Computed values

Q: What does r2SCAN+rVV10 give for cubic MnPd2Ga [Fm-3m, No. 225]?
A: The formation energy is -0.61 eV atom⁻¹.
Experiment gives MnPd2Ga (Fm-3m) a formation enthalpy of -218 kJ/mol (L21).

Task: estimate the SevenNet-0 (machine-learned potential) result for orthorhombic Nb2NiSi2 [Immm, No. 71].
Answer: formation energy -0.68 eV atom⁻¹

Q: What does mBEEF give for rhombohedral Hf2InN [R-3m, No. 166] (remark: doubtful: it includes the strain energy of another functional's geometry)?
A: The formation energy is -1.06 eV atom⁻¹.

Task: estimate the r2SCAN+D3(BJ) result for monoclinic As2OSe2 [C2/m, No. 12].
Answer: formation energy -0.38 eV atom⁻¹

Q: What does r2SCAN meta-GGA give for BaTiN2 [P4/nmm]?
A: The formation energy is -1.57 eV atom⁻¹.

Q: What does HSE06 hybrid DFT give for hexagonal Ba2Zn2SiAl [P-6m2, No. 187] (remark: doubtful: it includes the strain energy of another functional's geometry)?
A: The formation energy is -0.28 eV atom⁻¹.

Q: What does DFT (PBEsol) give for HfZrCSb [P63mc]?
A: The formation energy is -0.86 eV atom⁻¹.

Task: estimate the r2SCAN meta-GGA result for orthorhombic KTlCu2Cl4 [I222, No. 23].
Answer: formation energy -1.15 eV atom⁻¹